At the r2SCAN level, orthorhombic Ni1 Pt1 Si4 (P21212) shows a density of states within about 0.4 eV of the Fermi level of 0.328 states/eV per atom, a shear modulus (Hill average) of 71.29 GPa, a Young's modulus (Hill average) of 185.1 GPa, a Poisson's ratio (Hill average) of 0.298, a longitudinal speed of sound in a polycrystal of 6.023 km/s and a transverse speed of sound in a polycrystal of 3.231 km/s. According to r2SCAN, orthorhombic In5 Ni1 Pd8 (Amm2) (constrained to the NiAg8In5 lattice) has a density of states within about 0.4 eV of the Fermi level of 0.557 states/eV per atom. At the r2SCAN level, trigonal Al3 As3 B5 N5 (P3m1) shows a density of states within about 0.4 eV of the Fermi level of 0.073 states/eV per atom. According to PBEsol, rhombohedral Mo3 O8 Ta1 (R-3) has a density of states within about 0.4 eV of the Fermi level of 0.420 states/eV per atom and a spin polarisation near the Fermi level of 38.92 %. At the r2SCAN-L level, PdNi6Si4 (P3m1) shows a density of states within about 0.4 eV of the Fermi level of 0.503 states/eV per atom. At the optB88-vdW level, trigonal Mo3 Se7 Te1 Ti1 (P3m1) shows a density of states within about 0.4 eV of the Fermi level of 0.211 states/eV per atom. According to vdW-DF2, trigonal Al1 As2 B7 P6 (P3m1) has a density of states within about 0.4 eV of the Fermi level of 0.160 states/eV per atom. At the rMS-RPBEl level, monoclinic C3 Ge5 Si4 (Pm) (sheared by +5.4% between the [001] and [010] axes) shows a density of states within about 0.4 eV of the Fermi level of 0.076 states/eV per atom. At the LDA level, tetragonal Au1 Ni1 Pt1 Zn1 (P4/mmm) (spin-unpolarized) shows a density of states within about 0.4 eV of the Fermi level of 0.970 states/eV per atom. At the LDA level, monoclinic Co2 Ge4 Ni2 Ti3 Zr1 (Pm) (external pressure of 6 GPa) shows a density of states within about 0.4 eV of the Fermi level of 0.735 states/eV per atom. According to rev-vdW-DF2, monoclinic P3 S2 Se4 Ti6 (C2/m) (constrained to the Hf6P3Se4S2 lattice) has a density of states within about 0.4 eV of the Fermi level of 0.510 states/eV per atom. At the r2SCAN-L level, hexagonal As1 Hf6 Mn1 P1 (P-6) (spin-unpolarized) shows a density of states within about 0.4 eV of the Fermi level of 0.833 states/eV per atom.